Relaxed structures from a DFT study of the reaction In(CH3)3(g) → In(CH3)2* + CH3* (dissociative adsorption) at the two atoms of one dimer (bare Si and bare Si) on otherwise H-covered Si(001)-2×1

They can include metastable forms, forms that only their symmetry keeps from distorting, and reference structures, such as a clean host or a free molecule. Many lattices were held, and may come from another functional. Learned potentials proposed many of the starting structures, and made any amorphous part.

A slab (3 C, 55 H, 1 In and 112 Si atoms), relaxed in r2SCAN+rVV10 with the first 64 atoms held:
171
Lattice="15.3748 0 0 0 15.3748 0 0 0 27.5" pbc="T T F"
H 1.922 0.789 6
H 5.766 0.789 6
H 9.609 0.789 6
H 13.453 0.789 6
H 1.922 3.055 6
H 5.766 3.055 6
H 9.609 3.055 6
H 13.453 3.055 6
H 1.922 4.633 6
H 5.766 4.633 6
H 9.609 4.633 6
H 13.453 4.633 6
H 1.922 6.899 6
H 5.766 6.899 6
H 9.609 6.899 6
H 13.453 6.899 6
H 1.922 8.476 6
H 5.766 8.476 6
H 9.609 8.476 6
H 13.453 8.476 6
H 1.922 10.742 6
H 5.766 10.742 6
H 9.609 10.742 6
H 13.453 10.742 6
H 1.922 12.32 6
H 5.766 12.32 6
H 9.609 12.32 6
H 13.453 12.32 6
H 1.922 14.586 6
H 5.766 14.586 6
H 9.609 14.586 6
H 13.453 14.586 6
Si 1.922 1.922 6.968
Si 5.766 1.922 6.968
Si 9.609 1.922 6.968
Si 13.453 1.922 6.968
Si 1.922 5.766 6.968
Si 5.766 5.766 6.968
Si 9.609 5.766 6.968
Si 13.453 5.766 6.968
Si 1.922 9.609 6.968
Si 5.766 9.609 6.968
Si 9.609 9.609 6.968
Si 13.453 9.609 6.968
Si 1.922 13.453 6.968
Si 5.766 13.453 6.968
Si 9.609 13.453 6.968
Si 13.453 13.453 6.968
Si 0 1.922 8.327
Si 3.844 1.922 8.327
Si 7.687 1.922 8.327
Si 11.531 1.922 8.327
Si 0 5.766 8.327
Si 3.844 5.766 8.327
Si 7.687 5.766 8.327
Si 11.531 5.766 8.327
Si 0 9.609 8.327
Si 3.844 9.609 8.327
Si 7.687 9.609 8.327
Si 11.531 9.609 8.327
Si 0 13.453 8.327
Si 3.844 13.453 8.327
Si 7.687 13.453 8.327
Si 11.531 13.453 8.327
Si 3.877 0 9.683
Si 7.656 0 9.683
Si 11.563 0 9.683
Si 15.342 0 9.683
Si 3.875 3.844 9.683
Si 7.652 3.842 9.68
Si 11.562 3.843 9.683
Si 15.341 3.844 9.683
Si 3.876 7.687 9.683
Si 7.655 7.688 9.682
Si 11.564 7.687 9.682
Si 15.342 7.688 9.682
Si 3.876 11.531 9.682
Si 7.653 11.532 9.681
Si 11.562 11.531 9.683
Si 15.34 11.531 9.683
Si 1.922 0.001 10.955
Si 9.61 0 10.958
Si 1.92 3.845 10.956
Si 9.605 3.842 10.951
Si 1.921 7.687 10.956
Si 9.609 7.687 10.953
Si 1.922 11.532 10.953
Si 9.607 11.53 10.953
Si 5.767 0 11.123
Si 13.453 0 11.123
Si 5.764 3.845 11.122
Si 13.452 3.844 11.124
Si 5.766 7.688 11.123
Si 13.454 7.687 11.122
Si 5.765 11.531 11.122
Si 13.451 11.53 11.124
Si 1.922 1.923 12.269
Si 9.61 1.923 12.27
Si 1.919 5.766 12.273
Si 9.608 5.763 12.26
Si 1.923 9.61 12.267
Si 9.609 9.609 12.266
Si 1.922 13.453 12.268
Si 9.61 13.451 12.269
Si 5.766 1.923 12.523
Si 13.452 1.922 12.525
Si 5.769 5.766 12.523
Si 13.45 5.766 12.524
Si 5.771 9.61 12.523
Si 13.449 9.607 12.525
Si 5.767 13.452 12.523
Si 13.452 13.453 12.523
Si 11.414 5.781 13.749
Si 0.109 1.923 13.762
Si 3.734 1.923 13.761
Si 7.798 1.924 13.763
Si 11.422 1.923 13.766
Si 0.105 5.766 13.767
Si 3.736 5.765 13.761
Si 7.803 5.779 13.759
Si 0.109 9.612 13.758
Si 3.737 9.612 13.758
Si 7.803 9.598 13.764
Si 11.415 9.592 13.761
Si 0.109 13.454 13.761
Si 3.735 13.454 13.76
Si 7.798 13.451 13.764
Si 11.422 13.451 13.764
Si 0.718 0.001 14.979
Si 3.125 0 14.978
Si 8.404 0 14.98
Si 10.811 -0.001 14.981
Si 0.716 3.843 14.983
Si 3.124 3.844 14.98
Si 8.407 3.852 14.972
Si 10.816 3.856 14.97
Si 0.72 7.692 14.978
Si 3.127 7.69 14.975
Si 8.406 7.688 15.009
Si 10.821 7.678 15.012
Si 0.719 11.533 14.977
Si 3.126 11.532 14.978
Si 8.409 11.525 14.977
Si 10.817 11.521 14.974
H 0.185 0 16.374
H 3.659 0 16.373
H 0.185 3.838 16.378
H 3.659 3.842 16.374
H 7.878 3.848 16.369
H 11.343 3.868 16.369
H 0.195 7.704 16.376
H 3.661 7.694 16.37
H 0.186 11.533 16.372
H 3.66 11.531 16.372
H 7.883 11.529 16.376
H 11.353 11.519 16.37
H 7.871 15.373 16.375
H 11.343 15.372 16.376
H 6.607 7.713 16.732
C 7.7 7.682 16.76
H 13.75 5.778 17.002
H 7.999 6.776 17.296
H 8.053 8.55 17.325
In 11.751 7.625 17.428
C 13.325 6.213 17.907
H 12.898 5.41 18.515
H 14.118 6.694 18.484
H 10.452 9.809 18.493
C 10.808 8.874 18.929
H 9.945 8.333 19.331
H 11.491 9.091 19.752

A slab (3 C, 55 H, 1 In and 112 Si atoms), relaxed in r2SCAN+rVV10 with the first 64 atoms held:
171
Lattice="15.3748 0 0 0 15.3748 0 0 0 27.5" pbc="T T F"
H 1.922 0.789 6
H 5.766 0.789 6
H 9.609 0.789 6
H 13.453 0.789 6
H 1.922 3.055 6
H 5.766 3.055 6
H 9.609 3.055 6
H 13.453 3.055 6
H 1.922 4.633 6
H 5.766 4.633 6
H 9.609 4.633 6
H 13.453 4.633 6
H 1.922 6.899 6
H 5.766 6.899 6
H 9.609 6.899 6
H 13.453 6.899 6
H 1.922 8.476 6
H 5.766 8.476 6
H 9.609 8.476 6
H 13.453 8.476 6
H 1.922 10.742 6
H 5.766 10.742 6
H 9.609 10.742 6
H 13.453 10.742 6
H 1.922 12.32 6
H 5.766 12.32 6
H 9.609 12.32 6
H 13.453 12.32 6
H 1.922 14.586 6
H 5.766 14.586 6
H 9.609 14.586 6
H 13.453 14.586 6
Si 1.922 1.922 6.968
Si 5.766 1.922 6.968
Si 9.609 1.922 6.968
Si 13.453 1.922 6.968
Si 1.922 5.766 6.968
Si 5.766 5.766 6.968
Si 9.609 5.766 6.968
Si 13.453 5.766 6.968
Si 1.922 9.609 6.968
Si 5.766 9.609 6.968
Si 9.609 9.609 6.968
Si 13.453 9.609 6.968
Si 1.922 13.453 6.968
Si 5.766 13.453 6.968
Si 9.609 13.453 6.968
Si 13.453 13.453 6.968
Si 0 1.922 8.327
Si 3.844 1.922 8.327
Si 7.687 1.922 8.327
Si 11.531 1.922 8.327
Si 0 5.766 8.327
Si 3.844 5.766 8.327
Si 7.687 5.766 8.327
Si 11.531 5.766 8.327
Si 0 9.609 8.327
Si 3.844 9.609 8.327
Si 7.687 9.609 8.327
Si 11.531 9.609 8.327
Si 0 13.453 8.327
Si 3.844 13.453 8.327
Si 7.687 13.453 8.327
Si 11.531 13.453 8.327
Si 3.877 0 9.683
Si 7.656 0 9.683
Si 11.567 0 9.683
Si 15.344 0 9.682
Si 3.87 3.844 9.682
Si 7.648 3.842 9.677
Si 11.565 3.846 9.685
Si 15.339 3.844 9.684
Si 3.872 7.687 9.683
Si 7.661 7.687 9.684
Si 11.575 7.687 9.685
Si 15.342 7.687 9.685
Si 3.87 11.531 9.682
Si 7.647 11.533 9.676
Si 11.566 11.53 9.684
Si 15.339 11.53 9.684
Si 9.6 3.834 10.943
Si 9.6 11.541 10.942
Si 1.923 -0.001 10.954
Si 9.611 0 10.953
Si 1.919 3.845 10.957
Si 1.92 7.687 10.961
Si 9.619 7.687 10.956
Si 1.918 11.529 10.958
Si 5.768 0 11.122
Si 13.457 0 11.122
Si 5.761 3.837 11.117
Si 13.453 3.848 11.131
Si 5.768 7.687 11.116
Si 13.46 7.687 11.136
Si 5.761 11.537 11.117
Si 13.453 11.527 11.131
Si 1.922 1.921 12.267
Si 9.613 1.92 12.267
Si 1.917 5.765 12.275
Si 9.645 5.758 12.266
Si 1.916 9.609 12.276
Si 9.643 9.617 12.263
Si 1.923 13.453 12.268
Si 9.613 13.454 12.266
Si 5.764 1.921 12.525
Si 13.459 1.921 12.524
Si 5.75 5.763 12.51
Si 13.458 5.765 12.542
Si 5.749 9.611 12.51
Si 13.458 9.609 12.541
Si 5.765 13.454 12.524
Si 13.459 13.454 12.524
Si 7.778 5.71 13.748
Si 7.778 9.664 13.746
Si 0.115 1.923 13.764
Si 3.734 1.92 13.761
Si 7.8 1.918 13.758
Si 11.427 1.921 13.758
Si 0.115 5.766 13.782
Si 3.731 5.763 13.765
Si 11.43 5.789 13.787
Si 0.114 9.609 13.784
Si 3.731 9.611 13.766
Si 11.428 9.584 13.784
Si 0.115 13.451 13.764
Si 3.735 13.454 13.76
Si 7.8 13.455 13.758
Si 11.427 13.451 13.757
Si 8.705 7.687 14.531
Si 0.718 -0.001 14.98
Si 3.126 0 14.98
Si 8.412 -0.001 14.98
Si 10.82 -0.001 14.976
Si 0.723 3.839 14.993
Si 3.13 3.839 14.982
Si 8.441 3.822 14.988
Si 10.843 3.844 14.985
Si 0.726 7.687 15.002
Si 3.134 7.687 14.984
Si 0.724 11.537 14.994
Si 3.13 11.536 14.982
Si 10.841 11.528 14.984
Si 8.44 11.551 14.989
Si 10.95 7.687 15.12
H 0.186 -0.001 16.374
H 3.663 0 16.371
H 7.875 -0.001 16.373
H 11.354 0.001 16.369
H 0.2 3.825 16.389
H 3.675 3.84 16.371
H 11.343 3.815 16.386
H 7.882 3.851 16.37
H 0.21 7.682 16.398
H 3.686 7.686 16.37
H 13.568 9.798 16.375
H 3.675 11.537 16.371
H 7.88 11.519 16.37
H 0.204 11.554 16.389
H 11.34 11.555 16.386
H 13.588 5.652 16.457
C 13.365 9.566 17.426
C 13.323 5.875 17.496
In 12.164 7.738 17.649
H 12.773 5.022 17.899
H 14.328 9.424 17.926
H 12.864 10.427 17.874
H 14.255 5.988 18.058
H 9.813 8.711 18.727
H 9.778 6.936 18.8
C 10.405 7.819 18.944
H 10.708 7.858 19.995

A slab (3 C, 55 H, 1 In and 112 Si atoms), relaxed in r2SCAN+rVV10 with the first 64 atoms held:
171
Lattice="15.3748 0 0 0 15.3748 0 0 0 27.5" pbc="T T F"
H 1.922 0.789 6
H 5.766 0.789 6
H 9.609 0.789 6
H 13.453 0.789 6
H 1.922 3.055 6
H 5.766 3.055 6
H 9.609 3.055 6
H 13.453 3.055 6
H 1.922 4.633 6
H 5.766 4.633 6
H 9.609 4.633 6
H 13.453 4.633 6
H 1.922 6.899 6
H 5.766 6.899 6
H 9.609 6.899 6
H 13.453 6.899 6
H 1.922 8.476 6
H 5.766 8.476 6
H 9.609 8.476 6
H 13.453 8.476 6
H 1.922 10.742 6
H 5.766 10.742 6
H 9.609 10.742 6
H 13.453 10.742 6
H 1.922 12.32 6
H 5.766 12.32 6
H 9.609 12.32 6
H 13.453 12.32 6
H 1.922 14.586 6
H 5.766 14.586 6
H 9.609 14.586 6
H 13.453 14.586 6
Si 1.922 1.922 6.968
Si 5.766 1.922 6.968
Si 9.609 1.922 6.968
Si 13.453 1.922 6.968
Si 1.922 5.766 6.968
Si 5.766 5.766 6.968
Si 9.609 5.766 6.968
Si 13.453 5.766 6.968
Si 1.922 9.609 6.968
Si 5.766 9.609 6.968
Si 9.609 9.609 6.968
Si 13.453 9.609 6.968
Si 1.922 13.453 6.968
Si 5.766 13.453 6.968
Si 9.609 13.453 6.968
Si 13.453 13.453 6.968
Si 0 1.922 8.327
Si 3.844 1.922 8.327
Si 7.687 1.922 8.327
Si 11.531 1.922 8.327
Si 0 5.766 8.327
Si 3.844 5.766 8.327
Si 7.687 5.766 8.327
Si 11.531 5.766 8.327
Si 0 9.609 8.327
Si 3.844 9.609 8.327
Si 7.687 9.609 8.327
Si 11.531 9.609 8.327
Si 0 13.453 8.327
Si 3.844 13.453 8.327
Si 7.687 13.453 8.327
Si 11.531 13.453 8.327
Si 3.877 0 9.684
Si 7.655 0 9.683
Si 11.566 0 9.683
Si 15.344 0 9.682
Si 3.872 3.843 9.68
Si 7.648 3.842 9.677
Si 11.564 3.845 9.683
Si 15.339 3.844 9.683
Si 3.874 7.688 9.683
Si 7.661 7.687 9.686
Si 11.573 7.688 9.684
Si 15.342 7.688 9.684
Si 3.869 11.531 9.682
Si 7.645 11.533 9.676
Si 11.565 11.53 9.684
Si 15.339 11.53 9.684
Si 9.6 3.836 10.945
Si 9.598 11.543 10.94
Si 1.923 -0.001 10.956
Si 9.611 0.002 10.953
Si 1.92 3.843 10.955
Si 1.921 7.689 10.959
Si 9.619 7.689 10.96
Si 1.918 11.529 10.959
Si 5.768 0.001 11.125
Si 13.457 -0.001 11.121
Si 5.761 3.836 11.117
Si 13.452 3.846 11.128
Si 5.769 7.687 11.12
Si 13.458 7.689 11.132
Si 5.76 11.538 11.118
Si 13.453 11.528 11.13
Si 1.922 1.921 12.269
Si 9.613 1.923 12.268
Si 1.923 5.764 12.268
Si 9.647 5.759 12.27
Si 1.915 9.609 12.278
Si 9.641 9.623 12.263
Si 1.922 13.452 12.27
Si 9.612 13.456 12.264
Si 5.766 1.923 12.529
Si 13.457 1.92 12.521
Si 5.751 5.761 12.512
Si 13.457 5.766 12.532
Si 5.748 9.613 12.513
Si 13.455 9.609 12.538
Si 5.765 13.453 12.527
Si 13.457 13.454 12.523
Si 0.112 1.921 13.763
Si 3.733 1.921 13.764
Si 7.804 1.922 13.764
Si 11.428 1.92 13.758
Si 7.779 5.708 13.751
Si 0.116 5.766 13.764
Si 3.731 5.762 13.765
Si 11.436 5.788 13.789
Si 0.109 9.608 13.783
Si 3.729 9.611 13.769
Si 11.426 9.586 13.782
Si 7.777 9.671 13.75
Si 0.112 13.45 13.765
Si 11.425 13.45 13.754
Si 3.734 13.452 13.763
Si 7.802 13.454 13.758
Si 8.704 7.689 14.519
Si 0.717 -0.001 14.981
Si 3.125 -0.001 14.981
Si 8.413 -0.001 14.98
Si 0.716 3.843 14.983
Si 3.124 3.84 14.984
Si 8.452 3.826 14.997
Si 10.856 3.844 14.988
Si 0.723 7.681 14.992
Si 3.13 7.685 14.983
Si 0.717 11.533 14.996
Si 3.124 11.534 14.986
Si 10.847 11.53 14.987
Si 8.442 11.554 14.997
Si 10.82 15.372 14.975
Si 10.946 7.688 15.116
H 0.184 0.001 16.375
H 3.661 0 16.374
H 0.182 3.844 16.376
H 3.663 3.843 16.375
H 11.378 3.822 16.385
H 7.892 3.857 16.379
H 0.204 7.655 16.388
H 3.675 7.682 16.372
H 13.531 9.608 16.388
H 0.191 11.545 16.39
H 3.669 11.535 16.375
H 7.872 11.531 16.373
H 11.369 11.567 16.38
H 7.877 15.372 16.373
H 11.356 15.372 16.367
C 13.318 9.502 17.457
In 11.55 8.228 17.797
H 9.601 10.221 17.769
H 14.207 9.083 17.936
H 13.14 10.501 17.863
H 12.664 5.697 18.071
H 8.814 8.66 18.085
C 9.689 9.276 18.311
H 10.932 5.603 18.448
C 11.837 6.202 18.576
H 9.673 9.503 19.382
H 12.066 6.251 19.645
